Calculated properties

crystal; space group; theory; result
PdCr2C; R3m, no. 160; r2SCAN with spin–orbit coupling; "magnetic anisotropy constant -0.66 MJ/m³; magnetic anisotropy energy -0.098 meV per magnetic atom"
FeLa3C4; C2/m, no. 12; r2SCAN with spin–orbit coupling; "magnetic anisotropy constant 0.0074 MJ/m³; magnetic anisotropy energy 0.0064 meV per magnetic atom"
Mn(BH4)2; P-4n2; r2SCAN with spin–orbit coupling; magnetic anisotropy constant -0.026 MJ/m³
MnTl2Cl3F; Immm, no. 71; r2SCAN with spin–orbit coupling; "magnetic anisotropy constant 0.0077 MJ/m³; magnetic anisotropy energy 0.0082 meV per magnetic atom"
Ga4Ni9Mn3; P4/mmm, no. 123; r2SCAN with spin–orbit coupling; "magnetic anisotropy constant -0.35 MJ/m³; magnetic anisotropy energy -0.034 meV per magnetic atom"
Cu2Ni2Co; P-3m1, no. 164; r2SCAN with spin–orbit coupling; "magnetic anisotropy constant 0.48 MJ/m³; magnetic anisotropy energy 0.055 meV per magnetic atom; magnetic anisotropy field 1.8 T; magnetic hardness parameter 1.14; bound on the energy product 92 kJ/m³"
CuNiGeS4; Imma; r2SCAN with spin–orbit coupling; "magnetic anisotropy constant 0.038 MJ/m³; magnetic anisotropy energy 0.028 meV per magnetic atom"
MnZrAs2; P4/nmm, no. 129; r2SCAN with spin–orbit coupling; "magnetic anisotropy constant -0.20 MJ/m³; magnetic anisotropy energy -0.087 meV per magnetic atom"